Compound; Method; Remark; Segregation energy from the same defect in bulk NiAl (negative if bound) [eV]
diffusion of the pair of substitutional Sn and a vacancy on Ni sites along the Σ5 (310)[001] symmetric tilt grain boundary in CsCl-type NiAl; r2SCAN; not checked against measurements; -2.87